Calculated properties

At the level of a mean-field microkinetic model on rev-vdW-DF2 (worse than guessing on published processes), thermal ALD of TiSi on Si-terminated TiSi(210) (axes b < c < a) from Ti(N(CH3)2)3Cp, then SiH2I2 (doses: 10 Pa for 2 s then 100 Pa for 10 s, with 5 s purges) (remark: this model missed its lab check; the model has no sink for the precursor's carbon, so any that stays limits growth; some by-products' volatility is assumed; no growth of TiSi, with solid SiC favoured; that may be false, as this functional puts deposition too far uphill) shows a net Si growth per cycle at 100 °C of 0.00 atoms/nm², a net Ti growth per cycle at 100 °C of 0.00 atoms/nm², a net Si growth per cycle at 200 °C of 0.00 atoms/nm², a net Ti growth per cycle at 200 °C of 0.00 atoms/nm², a net Si growth per cycle at 300 °C of 0.0066 atoms/nm² and a net Ti growth per cycle at 300 °C of 0.00 atoms/nm².